Calculated properties

Formula	Symmetry	Case	Method	Softest optical mode frequency at q = 0 (negative if unstable) [cm^-1]
NbZrTi2Si4	Pm, #6	-	PET-OMat-S (machine-learned potential)	158.9
Al2Nb	I4/mmm, #139	-	PBEsol	227.9
A15 V3As	-	+1.5% biaxial strain in the (110) plane, other dimensions held	PBEsol	143.1
Al2CoRu	Fm-3m, #225	-2.4% uniaxial strain along [111]	PBE	213.5